r2SCAN+rVV10 predicts that a surface O atom (bonded to 3 Mg, and to Al of the adsorbate; 0.3 Å above the adsorbate-free surface's top heavy atom) beside the adsorbed product of the step AlMe3 → AlMe2* + Me* on clean MgO(100) surface (coverage = 0.71/nm2) (remark: the product may have lower forms) has a shortest O-Mg bond distance of 2.10 angstrom, a maximum O–Mg bond length of 2.30 angstrom and an oxygen–aluminum bond distance to the adsorbate of 1.88 angstrom.